| formula | space group | case | experiment | functional | remark | calculated energy band gap [eV] |
|---|---|---|---|---|---|---|
| Li₂SiWO₆ | #146 | - | - | hybrid DFT (HSE06) | - | 4.64 |
| Y₃Ru₂In | #123 | under uniaxial strain of -1% in the [100] direction | - | PBEsol+DMFT | - | 0.00 |
| YbPd₂Pt | #123 | -1.6% biaxial strain parallel to (001) | - | DFT-PBEsol | 4f levels left out | 0.00 |
| Rb₂Ge₃Te₅ | #12 | - | - | DFT (LDA) | - | 0.00 |
| CoPdHf₃Si₄ | #8 | - | - | optB86b-vdW | - | 0.00 |
| MoSe₂ (molybdenum diselenide) | #187 | at a pressure of 4 GPa | MoSe2 (P63/mmc) at ambient pressure: band gap 1.09 eV | DFT-PBEsol | - | 0.68 |
| Mo2NbSnS8 | Amm2 | - | - | r²SCAN+D3(BJ) | - | 0.00 |
| YInIr₂O₇ | #74 | - | - | DFT (LDA) | - | 0.00 |